Calculated properties

Calculations on Pt3Cd3In2 (Pmm2, no. 25) with DFT-PBEsol yield a V/N of 18.0 Å3/atom.

Calculations on Pd2NCl (P-4m2, no. 115) with PET-OMat-S (machine-learned potential) (remark: without LO-TO splitting) yield a highest phonon wavenumber at q = 0 (without LO–TO splitting) of 643 1/cm.

Calculations on In (Im-3m, no. 229) (-1% uniaxial strain along [111]) with revPBE+SOC yield a density of electronic states g(E) within roughly 0.2 eV on either side of the Fermi level of 0.472 states/eV per atom and a mean Fermi speed of 14.42 10⁵ m/s.

With DFT-PBEsol, we obtain for Ga3AlP3As (R3m, no. 160) (-4.5% biaxial strain in the (11-20) plane) a strain perpendicular to the (11-20) plane of 3.162 %.

Calculations on hexagonal BN (+1% biaxial strain in the (0001) plane) with HSE06@PBE yield a calculated VBM–CBM gap of 4.72 eV. Experiment gives unstrained BN (hexagonal, P63/mmc) a band gap of 5.97 eV (single crystal).

Calculations on NbVN2 (Imm2) with revPBE yield a calculated VBM–CBM gap of 0.00 eV.

With DFT-PBE, we obtain for SiSn (P-3m1, no. 164) a V/N of 27.5 Å3/atom.

With SevenNet-l3i5 (machine-learned potential), we obtain for InAlGa2O6 (Cm, no. 8) (remark: without LO-TO splitting) a highest phonon wavenumber at q = 0 (without LO–TO splitting) of 730 1/cm.

With PBE+D3(BJ), we obtain for Sn3ReS6Se2 (P3m1, no. 156) a ρ of 5.814 g/cm³, a mean distance to the closest neighbouring atom of 2.582 Å, a length of lattice vector a of 3.530 Å, a lattice parameter c of 23.62 Å and a ⟨d⟩ from the Sn site to its 6 NNs of 2.621 Å.

Calculations on Si2GeSn (P3m1, no. 156) (-3% biaxial strain in the (0001) plane) with PET-OMAD-S (machine-learned potential) yield a V/N of 22.9 Å3/atom.

Calculations on Cr2Nb2C3Si (P3m1) with DFT (LDA) yield a density of electronic states g(E) within roughly 0.4 eV on either side of the Fermi level of 0.735 states/eV per atom, a spin polarization around the Fermi energy of 14.13 % and a maximum site-projected spin moment of 1.102 Bohr magnetons.

With DFT-PBEsol, we obtain for TaVO5 (P2/m, no. 10) (on the lattice of TaNbO5) a calculated minimum direct band gap of 0.926 eV.

Calculations on Hf3Zr2C4N (Cm, no. 8) with PET-OMat-S (machine-learned potential) yield a lowest optical-branch frequency at the BZ center (negative for an imaginary mode) of 119.2 1/cm.

Calculations on CoNiSi4 (C2/m, no. 12) (+1% biaxial strain in the (001) plane) with SevenNet-l3i5 (machine-learned potential) yield a V/N of 13.0 Å3/atom.

Calculations on Sr2CaTi3O9 (Cmmm, no. 65) with rigid-ion Morse (force field) yield a V/N of 11.8 Å3/atom.

Calculations on TiSiC2 (P6_3mc, no. 186) (+1.12% shear strain between [1-100] and [0001]) with DFT-PBE yield a hole eff. mass (directional harmonic avg.) of 0.597 m₀, a strain energy of 0.252 meV per atom and a shear stress of 0.606 GPa.